Simulation summary

Formula & System & Functional & Remark & Result \\
\hline
V_O near the a-HfO₂/a-In₃GaZn₂O₈ interface & distance to interface 2 = 0.7 Å, in a-In₃GaZn₂O₈, nearest neighbors 1 × Hf, 3 × In & HSE06 & one site in one model; one charge is only metastable; the glass itself may hold the carrier; not converged with the cell's size; a lower structure may be missing; this method missed its lab check & transition level above valence band of amorphous In3GaZn2O8 (+2/+1) 2.97 eV; transition level below conduction band of amorphous In3GaZn2O8 (+2/+1) -0.71 eV; transition level above valence band of amorphous HfO2 (+2/+1) 2.96 eV; transition level below conduction band of amorphous HfO2 (+2/+1) 2.59 eV; transition level above valence band of amorphous In3GaZn2O8 (+2/0) 2.54 eV; transition level below conduction band of amorphous In3GaZn2O8 (+2/0) -0.27 eV \\
V_O near the a-Al₂O₃/a-In₃GaZn₂O₈ interface & depth in a-Al₂O₃ = 5.2 Å, relative to interface 1 & HISS & one site in one model; one charge is only metastable; a nearby site is lower; a lower state of another sort isn't counted; a lower structure may be missing; the same calculation in HSE06 missed its lab check & transition level above valence band of amorphous In3GaZn2O8 (+2/+1) 4.59 eV; transition level above valence band of amorphous In3GaZn2O8 (+2/0) 4.21 eV \\